DFT (r2SCAN) run on IrLa₃ (space group Pnma, no. 62) finished: lattice constant a = 7.366 Å, lattice constant b = 10.21 Å, lattice constant c = 6.698 Å, density = 8.026 g/cm³, mean distance to the nearest neighbour = 2.869 Å, shortest distance between two atoms = 2.830 Å
hybrid DFT (HSE06) run on BiLi₂RbCl₆(11-20) surface (space group R-3, no. 148), film 9.9 angstroms in thickness (remark: doubtful: it includes the strain energy of another functional's geometry) finished: surface energy = 0.16 J/m2
DFT-PBEsol run on FeSi₂ (space group Cmce, no. 64), point defect F_Si (site 1 of 2), site fraction 1/16 finished: lattice constant a = 9.780 Å, lattice constant b = 7.768 Å, lattice constant c = 7.721 Å, mean distance from the doped site to its 9 nearest neighbours = 2.504 Å, change in volume per atom = 0.415 %
DFT-PBEsol run on K₄I₃Cl (space group Pm-3m, no. 221) finished: electron effective mass = 0.35 m_e
r2SCAN+SOC run on Al₃Ag₇ (space group P-1, no. 2), point defect Zn_Al (next to 12 Ag), site fraction 1/9 finished: density of states within about 0.4 eV of the Fermi level = 0.261 states/eV per atom
DFT (LDA) run on CoHfGe(100) surface (space group Pnma, no. 62), film 16.0 angstroms in thickness finished: work function = 4.91 eV
hybrid DFT (HSE06) run on Al₂CuNiRu (space group I4mm, no. 107) (remark: doubtful: it includes the strain energy of another functional's geometry) finished: formation energy = -0.58 eV/atom
HLE16 run on KSnBr3 (space group Cmcm), (100) surface, 4.3 Å film finished: ionization potential = 6.75 eV